Calculated properties

According to ωB97M-V//r2SCAN+rVV10, the etch step (*N)2(*NH)Si(NH2) + H2O(g) → (*N)2(*NH)Si(OH) + NH3(g) (H2O replacing NH2) on (0001) surface of β-Si3N4 with 6.0 NH2 nm⁻² and 6.0 NH nm⁻² (surface area of 1.50 nm² per cell) (remark: not checked against measurements) has an adsorption energy before reaction (negative if bound) of -0.39 eV, an energy change of reaction, separated reactants to products after desorption of -0.68 eV, a reaction energy with products still adsorbed, relative to the separated reactants of -0.92 eV and a desorption energy (E_des) of the gas-phase product of 0.24 eV.
According to HSE06-D3(BJ)//r2SCAN+rVV10, the reaction SiH4(g) + Cl* → SiH3* + HCl(g) (exchange with a surface group; the two bonds swap partners) at a surface Si atom on Cl/Si(110) (A = 1.25 nm² per surface cell) (remark: not checked against measurements; includes the strain of a crowded layer) has an adsorption energy before reaction (negative if bound) of -0.20 eV, an energy change on going from the separated reactants to the separated products of 0.58 eV, an energy change from separated reactants to products still adsorbed on the surface of 0.37 eV and an E_des of the gaseous product of 0.21 eV.
At the r2SCAN+rVV10 level, the etch step (*Ge)(*GeH)2GeH + NH3(g) → (*Ge)(*GeH)GeH(NH2) + *GeH2 (NH3 breaking the Ge-Ge chain bond) on H/Ge(110) at a coverage of one H on every top-layer Ge atom (simulation cell of 1.36 nm²) (remark: not checked against measurements) shows a reactant adsorption energy (negative if bound) of -0.16 eV and a product energy minus the sum of the isolated reactant energies of 1.20 eV.
At the rev-vdW-DF2//r2SCAN+rVV10 level, the reaction O-VOCl2* + H2O → O-VOCl(OH)* + HCl (co-reactant's ligand exchange; following O-H* + VOCl3 → O-VOCl2* + HCl; the grafted V is bonded to one O of the surface) on α-cristobalite SiO2(101) with single silanols (one OH per surface Si) at 4.9 per nm² (A = 1.63 nm² per surface cell) (remark: not checked against measurements) shows an adsorption energy before reaction (negative if bound) of -0.67 eV, an energy change on going from the separated reactants to the separated products of 0.20 eV, an E_rxn at the most stable site found (separated products vs. separated reactants) of 0.04 eV, an energy change from separated reactants to products still adsorbed on the surface of -0.26 eV and an E_des of the gaseous product of 0.46 eV.
At the HSE06-D3(BJ)//r2SCAN+rVV10 level, the reaction O-H* + HfCl4 → O-HfCl3* + HCl (first ligand exchange) on hydroxylated m-HfO2(001) with 7.6 bridging OH groups per nm² (A = 1.06 nm² per surface cell) (remark: not checked against measurements) shows an adsorption energy before reaction (negative if bound) of -3.06 eV, an energy change on going from the separated reactants to the separated products of -1.76 eV, an E_rxn at the most stable site found (separated products vs. separated reactants) of -2.28 eV, an energy change from separated reactants to products still adsorbed on the surface of -2.24 eV and an E_des of the gaseous product of 0.48 eV.
According to rev-vdW-DF2//r2SCAN+rVV10, the reaction Al(CH3)3(g) → Al(CH3)2* + CH3* (dissociative adsorption; Al(CH3)2 goes to the C atom and CH3 to the Si atom) at an atom of a step's edge and the lower terrace's nearest (bare C and bare Si) on otherwise hydrogen-terminated 4H-SiC(0001) surface with steps one bilayer high (A = 2.62 nm² per surface cell) (remark: not checked against measurements) has an adsorption energy before reaction (negative if bound) of -0.45 eV and a reaction energy with the separated reactants as the zero of energy, to the product of -3.59 eV.
At the RPBE//r2SCAN+rVV10 level, the reaction AlCl3(g) + H* → AlCl2* + HCl(g) (exchange with a surface group; the molecule's Cl atom bonds to the surface group's H atom, and the rest of the molecule stays on the surface) at a surface Al atom on H-covered (0001) surface of AlN (three out of four top-layer atoms carry H, 1.00 nm² simulation cell) (remark: not checked against measurements) shows an adsorption energy before reaction (negative if bound) of -1.64 eV, an energy change on going from the separated reactants to the separated products of 0.10 eV, an energy change from separated reactants to products still adsorbed on the surface of 0.16 eV and an E_des of the gaseous product of -0.06 eV.
At the rev-vdW-DF2//r2SCAN+rVV10 level, the reaction Ge2H6(g) → GeH3* + GeH3* (dissociative adsorption; the two halves go to facing atoms of two dimer rows) at whichever two nearby dimer atoms give the lowest path (bare Si and bare Si) on clean Si-terminated Ge(001)-(2×1) (A = 2.56 nm² per surface cell) (remark: not checked against measurements) shows an adsorption energy before reaction (negative if bound) of -0.61 eV and an energy of reaction from isolated reactants to product, at the best site identified of -2.27 eV.
At the RPBE//r2SCAN+rVV10 level, the reaction HfCl4 → HfCl3* + Cl* (dissociative adsorption) on bare surface of amorphous Al2O3 (in-plane supercell area of 1.11 nm²) (remark: not checked against measurements; one patch of a glass that a learned potential made) shows a reactant adsorption energy (negative if bound) of -1.56 eV and an E_rxn of the product vs. separated reactants of -1.65 eV.
At the HSE06-D3(BJ)//r2SCAN+rVV10 level, the reaction O-H* + Hf(NMe2)4 → O-Hf(NMe2)3* + HNMe2 (first ligand exchange) on GaN(0001), with OH on three in four of the top Ga atoms and H2O on the rest (1.05 nm² cell) (remark: not checked against measurements; the polar slab has an unscreened field) shows an adsorption energy before reaction (negative if bound) of -1.09 eV.
According to RPBE//r2SCAN+rVV10, the etch step CH3F(g) → CH3 (on 1 Ir) + F (on 1 Ir) (CH3F breaking its C-F bond) on adsorbate-free Ir(111) (surface area of 1.02 nm² per cell) (remark: not checked against measurements) has an adsorption energy before reaction (negative if bound) of 0.23 eV and a reaction energy with the separated reactants as the zero of energy of 0.11 eV.